We ran PET-OMAD-S (machine-learned potential) on RhSb2Se8 (P-1, No. 2) (remark: doubtful: the cell and its end members may not have kept one structure) and found that its ΔE_mix vs. R-3 Rh3Se8 and R-3 Sb3Se8 is 30.29 meV per atom.